According to SevenNet-l3i5 (machine-learned potential), β-LuBO3 has an E_f of -3.15 eV/atom.

According to PBE, Ru2RhPt [P4mm, No. 99] has an E_f of 0.00 eV/atom.

According to PET-OMat-S (machine-learned potential), MoCoNiCu [I-4m2, No. 119] has an E_f of 0.12 eV/atom.

According to LDA, GaAl2N3 [I-4m2, No. 119] has an E_f of -1.44 eV/atom.

According to r2SCAN, WMoNSi [Pmm2] has an E_f of -0.12 eV/atom.

According to PBEsol, TaNbMo2 [Fm-3m] has an E_f of -0.16 eV/atom.

According to LDA, PbSe2 [P42/mnm, No. 136] has an E_f of 0.17 eV/atom.

According to PET-OMAD-S (machine-learned potential), Mg3SbAs [C2/m, No. 12] has an E_f of -0.48 eV/atom.

According to LDA, ordered Ge0.5Si0.5O2 [I-4, No. 82] has an E_f of -2.42 eV/atom.

According to rev-vdW-DF2, AgCu2Al [P-6m2] has an E_f of 0.17 eV/atom.

According to PBE, A15 Nb3Si [Pm-3n, No. 223] has an E_f of -0.38 eV/atom.

At the PET-MAD-S 1.6 (machine-learned potential) level, AuAg2In [P-3m1, No. 164] shows an E_f of 0.00 eV/atom.

At the PBE level, AgRh3 [Pm-3m, No. 221] shows an E_f of 0.28 eV/atom.

According to PET-OMat-S (machine-learned potential), CaZn2Sb2 [P-3m1, No. 164] has an E_f of -0.44 eV/atom.

At the PET-MAD-S 1.6 (machine-learned potential) level, AlNbC [R3m] shows an E_f of -0.30 eV/atom.

At the revPBE level, ordered Hf0.75Ti0.25N [Pm-3m, No. 221] (remark: doubtful: it includes the strain energy of another functional's geometry) shows an E_f of -1.72 eV/atom.

At the PBEsol level, rock salt ZrN [Fm-3m, No. 225] shows an E_f of -1.93 eV/atom. In the lab, ZrN (Fm-3m) shows a formation enthalpy of -88 kcal/mol (rock-salt, 298 K).

At the rev-vdW-DF2 level, Sr2ZnN2 [I4/mmm] shows an E_f of -0.74 eV/atom.

According to PBEsol, Al3P2As [I-4m2, No. 119] has an E_f of -0.52 eV/atom.

At the PET-OMAD-S (machine-learned potential) level, L12 CuPd3 shows an E_f of -0.05 eV/atom.

According to PBEsol, Mg3Lu2Sc [P-3m1, No. 164] has an E_f of -0.02 eV/atom.

At the RPBE level, CaAl2Ge2 [P-3m1, No. 164] (remark: doubtful: it includes the strain energy of another functional's geometry) shows an E_f of -0.35 eV/atom.

According to PET-OMat-S (machine-learned potential), W3Ru [Pm-3m, No. 221] has an E_f of 0.25 eV/atom.

At the PBEsol level, Hf2ZrC2N [P3m1] shows an E_f of -1.34 eV/atom.